When the (001) surface of Mn2Fe [C2/m] (11.2 Å film) is calculated with hybrid DFT (HSE06), the mean density of states in a window of roughly ±0.2 eV centred on E$_F$ is 0.814 states/eV per atom.

When substitutional Sb on the Ta site (site 2 of 2) in CrSe$_8$Ta$_3$ [P$\bar{6}$m2] (1 out of 9) is calculated with r²SCAN+rVV10 (remark: not the ground state), the mean density of states in a window of roughly ±0.4 eV centred on E$_F$ is 0.433 states/eV per atom, the spin polarization near the Fermi level is 10.93 % and the max. atomic spin moment m$_s$ is 2.834 Bohr magnetons.

We ran vdW-DF3-opt1 on a neutral Pt monovacancy (site 5 of 5) in Pt$_{12}$ScSn$_3$ [P4/mmm] (periodic cell with 32 atoms) and found that its mean density of states in a window of roughly ±0.4 eV centred on E$_F$ is 0.442 states/eV per atom.

When substitutional Li on the Zn site in P$_3$SbSn$_2$Zn$_2$ [C2] (25% Li substitution) is calculated with DFT-PBEsol, the calculated largest gap near E$_F$ is 0.358 eV and the calculated energy gap between occupied and unoccupied states is 0.000 eV.

We ran DFT (LDA) on the (110) face of CoY$_2$Zn [Fm$\bar{3}$m] (slab thickness = 7.2 Å) and found that its mean density of states in a window of roughly ±0.2 eV centred on E$_F$ is 0.917 states/eV per atom.

We ran DFT-PBEsol on Co$_3$Mn$_4$Rh [I4/mmm] and found that its mean density of states in a window of roughly ±0.2 eV centred on E$_F$ is 0.748 states/eV per atom, its spin polarization near the Fermi level is 78.58 %, its shear modulus (VRH average) is 105.9 GPa, its VRH-averaged elastic modulus E is 273.7 GPa, its elastic stiffness constant C$_{11}$ is 378.5 GPa and its elastic stiffness constant C$_{12}$ is 105.2 GPa.

When substitutional Cu on the Ir site in NiAs-type IrSb (1 out of 24) is calculated with DFT (r2SCAN), the substitutional energy is 0.23 eV.

We ran HISS on substitutional K on the Sr site in Bi$_2$O$_4$Sr [C2/m] (1 out of 4) and found that its calculated largest gap near E$_F$ is 2.427 eV, its calculated energy gap between occupied and unoccupied states is 1.649 eV, its M$_{tot}$ per cell is 1 Bohr magnetons and its max. atomic spin moment m$_s$ is 0.413 Bohr magnetons.